compound  space group  case  theory  result
NbMo₂  Fd3̄m  -  rSCAN  density of electronic states g(E) within roughly 0.4 eV on either side of the Fermi level 1.025 states/eV per atom
Sc₆ZnTe₂  P6̄2m  -  PBEsol  C33 115.4 GPa; C44 60.88 GPa; Poisson's ratio νH in the Hill approximation 0.238; polycrystalline longitudinal elastic wave velocity vl 5.295 km/s; transverse sound velocity vt of the polycrystalline aggregate 3.103 km/s; Debye characteristic temperature from elastic data 368.4 K
FeCo₂PtNi₄  P4mm  -  PBEsol  lattice constant a 3.546 angstrom; unit-cell edge length c 7.099 angstrom
(0001)-oriented Ta₂NbCo₉ surface  R3̄m  6.2 Å film  PBEsol  surface formation energy 3.00 J/m2